compound; space group; method; mean distance from Ti to its 10 nearest neighbours [Å]
monoclinic TiNi2Te3; P2_1/m, #11; r2SCAN+D3(BJ); 2.781